{"formula": "MgMn2F6 (0001) surface", "sg": "No. 148", "case": "10.1-Å-thick slab", "xc": "DFT (r2SCAN)", "electron affinity [eV]": 3.1}
{"formula": "Rb2NbO3F", "case": "(100) film, about 10 Å thick", "xc": "vdW-DF3-opt1", "electron affinity [eV]": 3.4}
{"formula": "ordered InSe0.75S0.25", "sg": "No. 10", "case": "ultrathin sheet, 1 layer thick", "xc": "vdW-DF2", "remark": "doubtful", "electron affinity [eV]": 4.9}
{"formula": "barium nitride hydride (11-20) surface", "sg": "No. 164", "case": "5.8-Å-thick slab", "xc": "MS1", "electron affinity [eV]": 1.1}
{"formula": "silver antimony telluride (010) surface", "sg": "No. 12", "case": "4.3-Å-thick slab", "xc": "DFT (r2SCAN)", "electron affinity [eV]": 3.6}
{"formula": "Cd3Zn2S3Se2", "sg": "Imm2", "case": "(100) surface, 4.0 Å film", "xc": "DFT (LDA)", "electron affinity [eV]": 3.9}
{"formula": "AgZnVO4", "case": "(100) film, about 8 Å thick, with S for the outermost O", "xc": "hybrid DFT (HSE06)", "electron affinity [eV]": 4.5}
{"formula": "CsLiTlBi (11-20) surface", "sg": "No. 160", "case": "9.8-Å-thick slab", "xc": "optB88-vdW", "electron affinity [eV]": 2.8}
{"formula": "ordered Hg0.6Zn0.4Te (11-20) surface", "sg": "No. 160", "case": "9.0-Å-thick slab", "xc": "DFT (r2SCAN)", "electron affinity [eV]": 4.0}
{"formula": "ordered Sr0.2Ca0.8S (100) surface", "sg": "No. 12", "case": "17.5-Å-thick slab", "xc": "hybrid DFT (HSE06)", "electron affinity [eV]": 2.8}
{"formula": "Cd4HgS4Se (11-20) surface", "sg": "No. 160", "case": "8.3-Å-thick slab", "xc": "DFT (PBEsol)", "electron affinity [eV]": 4.5}
{"formula": "SrZrPdTe3 (010) surface", "sg": "No. 11", "case": "8.2-Å-thick slab", "xc": "BEEF-vdW", "electron affinity [eV]": 4.0}
{"formula": "CsPbTlBr6 (11-20) surface", "sg": "No. 149", "case": "7.5-Å-thick slab", "xc": "HSEsol+SOC", "electron affinity [eV]": 4.5}
{"formula": "GaSF", "case": "Ge-on-Ga substitution in a sheet, 1 in every 12 substituted", "xc": "hybrid DFT (HSE06)", "electron affinity [eV]": 5.5}
{"formula": "Sr4BiTe2Br (100) surface", "sg": "No. 139", "case": "16.4-Å-thick slab", "xc": "DFT (PBEsol)", "electron affinity [eV]": 2.7}
{"formula": "MgCd2Se3", "sg": "Imm2", "case": "(010) surface, 12.8 Å film", "xc": "DFT (PBEsol)", "electron affinity [eV]": 4.4}